With PBEsol on r2SCAN geometries, we obtain for Ge on P's site in MoP (space group P-6m2) (rich limits set by the pure elements or spontaneous vacancies, ignoring other compounds) (remark: not checked against measurements) a solution energy (Mo-rich, Ge from bulk Ge) of -0.24 eV and a solution energy (P-rich, Ge from bulk Ge) of 1.29 eV.
With PBE0-D3(BJ) on r2SCAN+rVV10 geometries, we obtain for one triplet O2 molecule in a-SiOₓ (x = 1.5, Si44O66 model) (at one cell's lowest site, centred 2.83 Å from the nearest atom of the undisturbed glass, closest contact O to O 2.88 Å) (remark: not checked against measurements; the glass is a bond-switching model; the search can miss sites where the gas takes an electron or reacts) a solution energy (from the free gas, negative if bound) of -0.18 eV.
Calculations on interstitial He in NiAl (space group Pm-3m) (most stable site, He next to 1 Ni and 1 Al, He taken from He gas) with DFT-r2SCAN (remark: not checked against measurements) yield a solution energy (without zero-point energy) of 5.00 eV and a solution energy (with zero-point energy) of 5.10 eV.
Calculations on interstitial Os in NbN (space group P-6m2) with RPBE on r2SCAN geometries (remark: not checked against measurements) yield a solution energy (against bulk Os) of 11.26 eV.
Calculations on an extra Sn atom in amorphous LaAlO3 (charge +1, Fermi level at mid-gap, mean over cells' lowest sites) with DD-PBE0 on r2SCAN geometries (remark: not checked against measurements; a learned potential made the glass) yield a solution energy (against a free Sn atom) of -1.56 eV.
With PBEsol on r2SCAN geometries, we obtain for a Rh-for-Ti substitution in tetragonal Al3 Ti1 (space group #139) (remark: not checked against measurements) a solution energy (against bulk Rh and bulk Ti) of -0.08 eV.
With r2SCAN on r2SCAN+rVV10 geometries, we obtain for one triplet O2 molecule in amorphous phase of GeSe2 (at one cell's lowest site, centred 3.32 Å from the nearest atom of the undisturbed glass, closest contact O to Se 3.17 Å) (remark: not checked against measurements; a learned potential made the glass; the search can miss sites where the gas takes an electron or reacts) a solution energy (from the free gas, negative if bound) of -0.01 eV.
With DFT-r2SCAN, we obtain for a Fe-for-Ti substitution in hexagonal Si3 Ti5 (space group #193) (the lowest of the inequivalent sites, rich limits set by the pure elements or spontaneous vacancies, ignoring other compounds) (remark: not checked against measurements) a solution energy (Ti-rich, Fe from bulk Fe) of 0.97 eV and a solution energy (Si-rich, Fe from bulk Fe) of -0.34 eV.
Calculations on a Sb-for-Ni substitution in cubic Ni1 Si2 (space group #225) with DFT-r2SCAN (remark: not checked against measurements) yield a solution energy (against bulk Sb and bulk Ni) of 6.15 eV.
Calculations on interstitial Br in cubic C1 Ta1 (space group #225) (most stable site, Br takes a site of C and pushes that atom out, Br next to 6 C and 6 Ta, host C displaced off the lattice sites, Br taken from HBr with release of H2) with PBEsol on rescaled r2SCAN geometries (remark: not checked against measurements; the small cell strains the interstitial, raising its energy) yield a solution energy (without zero-point energy) of 10.88 eV and a solution energy (with zero-point energy from r2SCAN) of 10.90 eV.
With optB86b-vdW on r2SCAN geometries, we obtain for interstitial Cr in hexagonal C1 Mo1 (space group #187) (remark: not checked against measurements) a solution energy (against bulk Cr) of 6.33 eV.
With PBEsol on rescaled r2SCAN geometries, we obtain for interstitial Br in orthorhombic Si1 Ti1 (space group #62) (most stable site, Br taken from HBr with release of H2) (remark: not checked against measurements; the lowest interstitial has a host atom off its site, which may take a high barrier to reach; in the undisturbed crystal it would dissolve less, bind to vacancies more strongly and perhaps move faster; the small cell strains the interstitial, raising its energy) a solution energy (without zero-point energy) of 6.50 eV and a solution energy (with zero-point energy from r2SCAN) of 6.51 eV.
Calculations on a Sb-for-Ru substitution in cubic Ru1 Ti1 (space group #221) with DFT-r2SCAN (remark: not checked against measurements) yield a solution energy (against bulk Sb and bulk Ru) of 2.42 eV.
With HSE06 on r2SCAN geometries, we obtain for an Ag-atom interstitial in amorphous SiCN:H film material with hydrogen concentration of 21 at.% (charge -1, Fermi level at mid-gap, mean over cells' lowest sites) (remark: not checked against measurements; the glass is a bond-switching model; the guest binds to a flaw of the glass in some cells; the glass settled further in some cells) a solution energy (against a free Ag atom) of -0.79 eV.
Calculations on interstitial N in hexagonal B2 Ti1 (space group #191) (most stable site, N taken from N2 gas) with PBEsol on rescaled r2SCAN geometries (remark: not checked against measurements) yield a solution energy (without zero-point energy) of 4.32 eV and a solution energy (with zero-point energy from r2SCAN) of 4.38 eV.
With PBEsol on r2SCAN geometries, we obtain for a Fe-for-Ta substitution in trigonal N1 Ta2 (space group #162) (remark: not checked against measurements) a solution energy (against bulk Fe and bulk Ta) of 2.10 eV.